Computed values

compound, symmetry, case, theory, remark, result
"Ge-substituted 3C-SiC (F-43m, 1.56% of the C sublattice, dopant concentration 7.6×10²⁰ cm⁻³)", -, "neutral dopants in a periodic supercell, undoped r2SCAN lattice parameters, without SOC", TASK on r2SCAN geometries, not checked against measurements, "dopant scattering potential for electrons (rms matrix element times cell volume, between states 1.44 Å⁻¹ apart and 0.00 eV from the band edge) 69 eV Å³"
"InGaZnO4 (amorphous, low density, 5.53 g/cm³)", -, "O atom (bonded to 2 Ga; to 2 Ga and 1 Zn without the defect; 3.78 Å from the defect) at interstitial H (charge -1; as a hydroxyl; nearest metals Ga at 2.4 Å, In at 2.8 Å, In at 2.8 Å, Ga at 2.9 Å and Zn at 2.9 Å)", LAK on r2SCAN geometries, "such values missed their lab check; a learned potential made the glass; it may ionize in a larger cell; metals trap two of the electrons, and in HSE06 such forms are almost never as stable as charge +1; includes a lasting rearrangement of the glass", quadrupole coupling C_Q of ¹⁷O 5.34 MHz
"CoSi2(111) (bare, Si-Co-Si termination)", -, "O atom (bonded to 2 Si of the surface) of reacted N2O (split into N2 (on Co) and O (on Si)), surface coverage 0.91 nm⁻²", r2SCAN ΔSCF on r2SCAN+rVV10 geometries, "its lab check passed, but had no case like this; other products may be lower", "core-level O 1s binding energy (from the Fermi level, calibrated to one measured line) 530.28 eV"
MoP, P-6m2, "free-standing 1.11 nm thick (0001) film, 7 atomic layers, both faces Mo-terminated, with 5.5 N atoms/nm² adsorbed in an ordered layer on the top face, 300 K, current along [11-20]", PBEsol on rescaled r2SCAN geometries, not checked against measurements, ballistic conductance per width 6.84 G₀/nm; ballistic conductance per cross-sectional area 0.479 ×10¹⁵ S/m²; ratio to the bulk's ballistic conductance per area 0.763; ratio to the bulk's conductivity (at the same constant relaxation time) 0.316; ratio to the clean film's ballistic conductance (along the same crystal direction) 0.703
"(In, V) co-doped rutile TiO2 with 1 In and 1 V on Ti sites in 8 formula units", -, "stress-free P1 cell, most stable atomic arrangement found, axes from the ideal rutile unit cell (a ≤ b)", DFT (LDA), "not checked against measurements; the cell is polar, so this may be a frozen ferroelectric's response; undoped rutile TiO2 comes out much too soft; includes local shifts around the defects", ionic polarization from formal charges 15.4 μC/cm²
CF2C(O)CCO adsorbed on the Cu(111) surface, -, -, r2SCAN+rVV10//rev-vdW-DF2, the same calculation in rev-vdW-DF2 missed its lab check, "formation energy (against H2O(g), CH4(g), HF(g) and H2(g)) 9.24 eV"
clean NiAl(110) surface, -, "N atom (bonded to 2 C and Si, and to Al of the surface; one of 2 alike) of intact adsorbed SiMe2(NMe2)2, surface coverage 1.08 nm⁻²", r2SCAN on r2SCAN+rVV10 geometries, -, Bader charge of N (ground state) -1.57 e
"Ru (0001), bare", -, "reaction CoCp(CO)2 → C7H4CoO2* + H* (by C-H scission; CoCp(CO)2 = dicarbonyl(cyclopentadienyl)cobalt) at a full inhibitor layer of (dimethylamino)trimethylsilane (bound by SiMe3(NMe2) → SiC5H14N* + ½ H2; 1.9 per nm²), surface cell area 1.57 nm², p = 10 Pa", transition-state theory on r2SCAN+rVV10, "not checked against measurements; from a constrained structure, not a true saddle; the inhibitors move aside, over an unknown barrier; the rate leaves out the wait in a deeper state, so may be far too fast; the top may be a constrained point on the way into the layer; with estimated vibrations", Arrhenius activation energy of the reaction from the adsorbed state (250 °C) 0.71 eV; log10 of the prefactor of the reaction from the adsorbed state in s⁻¹ (250 °C) 12.0; log10 of the rate constant of the reaction from the adsorbed state in s⁻¹ (250 °C) 5.2; log10 of the reverse rate constant in s⁻¹ (250 °C) -10.1; log10 of the reaction probability per collision (250 °C) -9.0
gas-phase reaction Ti(nBu)Cl3 → TiHCl3 + C4H8, -, C4H8: 1-butene, transition-state theory on CCSD(T)//PBE0-D3(BJ), not checked against measurements; the saddle lies below the separated products, log10 of the high-pressure rate constant in s⁻¹ (200 °C) -1.4; log10 of the high-pressure rate constant in s⁻¹ (300 °C) 1.1; log10 of the high-pressure rate constant in s⁻¹ (400 °C) 2.9
amorphous In-Ga mixed oxide with a molar In-to-Ga ratio of 2:1, -, "O atom (neighbours Ga at 1.86 Å (which has 3 O), In at 2.09 Å (6 O), In at 2.29 Å (5 O), In at 2.37 Å (6 O); 2.78 Å from the defect) at an O vacancy (charge +1; the missing O was bonded to 1 In and 2 Ga; nearest metals Ga at 1.8 Å, Ga at 2.1 Å, In at 2.3 Å, In at 3.1 Å and In at 3.5 Å)", DFT-r2SCAN, not checked against measurements; a learned potential made the glass; it may ionize in a larger cell; this form is never the stable one in HSE06, isotropic ¹⁷O hyperfine coupling -48.2 MHz; principal ¹⁷O hyperfine value (smallest in size) -36.9 MHz; principal ¹⁷O hyperfine value (middle in size) -37.2 MHz; principal ¹⁷O hyperfine value (largest in size) -70.4 MHz
"one W atom on free-standing pristine monolayer 1H-MoS2, at 4% biaxial tension", -, -, r2SCAN+rVV10, not checked against measurements, barrier to pass through the sheet from where it lands 1.89 eV
the reaction SiCl2OCH(CH2N(CH3)2)(CH3)* → dmap* + SiCl2* on Ni/Si-terminated NiSi(111), -, dmap: 1-dimethylamino-2-propoxide, optB88-vdW//rev-vdW-DF2, the same calculation in rev-vdW-DF2 missed its lab check, activation barrier from the adsorbed reactant 0.43 eV
amorphous Ga-Zn mixed oxide with a molar Ga-to-Zn ratio of 5:1, -, "Ga atom (with a share of the trapped electrons; neighbours O at 1.86, 1.88 and 1.93 Å; nearest metal Ga at 2.45 Å; 1.53 Å from the defect) at an O vacancy (charge 0; the missing O was bonded to 3 Ga; nearest metals Ga at 1.5 Å, Ga at 1.9 Å, Ga at 2.5 Å, Ga at 3.1 Å and Ga at 3.5 Å)", DFT-r2SCAN, a learned potential made the glass, gain of s electrons in the atom's sphere (relative to the same atom without the defect) 0.08
the aqueous cleavage of the Si-H bond of SiH(GeH3)F-H (a cluster model of SiGe) by OH⁻, -, "3 further explicit waters, etchant at 1 mol/L, associative path", PBE0-D3(BJ)/SMD//B3LYP-D4, "this method missed its lab check; in ωB97M-V/SMD it lies below a neighboring minimum, so is no barrier from that side", "Gibbs energy of the third transition state relative to the separated reactants (H transfer, 25 °C) 5.4 kJ/mol"
gas-phase dissociative ionization e⁻ + AsH2Me → AsH2⁺ + CH3 + 2 e⁻, -, -, ωB97M-V//ωB97X-D3(BJ), not checked against measurements, thermochemical threshold energy at 0 K 11.95 eV
gas-phase reaction CH3NHCH2CH2N(CH3)CH3 → CH3NHCH2CH2NCH3 + CH3, -, -, ωB97M-V//PBE0-D3(BJ), not checked against measurements, reaction enthalpy at 298 K 314.3 kJ/mol
Cr substituting for Se in free-standing monolayer 2H-WSe2, -, -, r2SCAN+rVV10, "a lower bound, as the guest's own compounds aren't counted; not checked against measurements", "formation energy when neutral (W-rich, with Cr from bcc Cr) 3.13 eV; formation energy when neutral (Se-rich, with Cr from bcc Cr) 3.94 eV"
the reaction CCCC* → 2 C2* on Mo(110), -, -, r2SCAN+rVV10//rev-vdW-DF2, the same calculation in rev-vdW-DF2 missed its lab check, activation barrier from the adsorbed reactant 0.60 eV
Σ31 (7-32)[11-2] symmetric tilt grain boundary in rock-salt TiN, -, -, DFT-r2SCAN, not checked against measurements, grain boundary energy 2.678 J/m²; excess volume per area 0.61 Å
Al(C2H5)3I* + TiI3* -> Al(C2H5)2I* + Ti(C2H5)I3* on γ-TiAl(110) with Al termination, -, -, r2SCAN+rVV10//rev-vdW-DF2, this method puts whole depositions too far uphill; the slab's lower magnetic state isn't used, reaction energy (each species adsorbed separately) -0.68 eV
ligand redistribution In(CH3)3(g) + SiH2Cl2(g) → In(CH3)2Cl(g) + SiH2ClCH3(g), -, -, ωB97X-D3(BJ), -, In-C distance (reacting bond in the first reactant) 2.15 Å; In-C Mayer bond order (reacting bond in the first reactant) 1.03; Hirshfeld charge on the In in the first reactant 0.60 e; Si-Cl distance (reacting bond in the second reactant) 2.04 Å; Si-Cl Mayer bond order (reacting bond in the second reactant) 1.18; Hirshfeld charge on the Si in the second reactant 0.35 e
RuF2Cl⁻ + F dissociation channel of electron attachment to an isolated RuF3Cl molecule, -, -, PBE0-D3(BJ)//ωB97X-D3(BJ), not checked against measurements; a ground state's spin is unsure, thermochemical threshold energy at 0 K 0.18 eV
polar dissociation of an isolated ZrCl2(NH2) molecule to ZrCl(NH2)⁺ and Cl⁻ by electron impact, -, -, B2GP-PLYP-D3(BJ)//ωB97X-D3(BJ), not checked against measurements, thermochemical threshold energy at 0 K 8.50 eV
ferroelectric LiNbO3, R3c, interstitial Mg, DFT-r2SCAN, the guest may have taken a host atom's site, Bader charge of the Mg atom (defect charge +2) 1.76 e